Simulation summary

Compound  Case  Theory  Remark  Result
gaseous Rh(SiH3)(CO)  name: carbonyl(silyl)rhodium  ωB97M-V//ωB97X-D3(BJ)  -  Rh 4d contribution to the orbital from which the electron is removed in vertical ionisation 78 %; Rh 5s contribution to the orbital from which the electron is removed in vertical ionisation 10 %; Si 3p contribution to the orbital from which the electron is removed in vertical ionisation 6 %; rms radius of the hole orbital for vertical ionization 1.3 Å
gaseous Rh(O)H  name: hydridooxorhodium  ωB97M-V//ωB97X-D3(BJ)  -  Rh 4d contribution to the orbital from which the electron is removed in vertical ionisation 64 %; O 2p contribution to the orbital from which the electron is removed in vertical ionisation 14 %; H 1s contribution to the orbital from which the electron is removed in vertical ionisation 12 %; Rh 5s contribution to the orbital from which the electron is removed in vertical ionisation 8 %; rms radius of the hole orbital for vertical ionization 1.3 Å
gaseous RhCp(C2H4)  name: (cyclopentadienyl)(ethylene)rhodium  ωB97M-V//ωB97X-D3(BJ)  -  Rh 4d contribution to the orbital from which the electron is removed in vertical ionisation 49 %; C 2p contribution to the orbital from which the electron is removed in vertical ionisation 48 %; rms radius of the hole orbital for vertical ionization 1.8 Å
gaseous Rh(PMe3)  name: (trimethylphosphine)rhodium  ωB97M-V//ωB97X-D3(BJ)  -  Rh 4d contribution to the orbital from which the electron is removed in vertical ionisation 55 %; Rh 5s contribution to the orbital from which the electron is removed in vertical ionisation 30 %; P 3p contribution to the orbital from which the electron is removed in vertical ionisation 11 %; rms radius of the hole orbital for vertical ionization 1.6 Å
gaseous RhBr3  name: rhodium tribromide  ωB97M-V//ωB97X-D3(BJ)  a ground state's spin is unsure  Rh 4d contribution to the orbital from which the electron is removed in vertical ionisation 51 %; Br 4p contribution to the orbital from which the electron is removed in vertical ionisation 48 %; rms radius of the hole orbital for vertical ionization 1.9 Å
gaseous RhClBr  name: bromochlororhodium  ωB97M-V//ωB97X-D3(BJ)  -  Rh 4d contribution to the orbital from which the electron is removed in vertical ionisation 94 %; Br 4p contribution to the orbital from which the electron is removed in vertical ionisation 4 %; rms radius of the hole orbital for vertical ionization 1.1 Å
gaseous Rh(CNMe)  name: (methyl isocyanide)rhodium  ωB97M-V//ωB97X-D3(BJ)  -  Rh 4d contribution to the orbital from which the electron is removed in vertical ionisation 60 %; Rh 5s contribution to the orbital from which the electron is removed in vertical ionisation 30 %; C 2p contribution to the orbital from which the electron is removed in vertical ionisation 5 %; rms radius of the hole orbital for vertical ionization 1.5 Å
gaseous RhCp(NCMe)  name: (acetonitrile)(cyclopentadienyl)rhodium  ωB97M-V//ωB97X-D3(BJ)  -  Rh 4d contribution to the orbital from which the electron is removed in vertical ionisation 45 %; C 2p contribution to the orbital from which the electron is removed in vertical ionisation 37 %; Rh 5s contribution to the orbital from which the electron is removed in vertical ionisation 12 %; rms radius of the hole orbital for vertical ionization 1.9 Å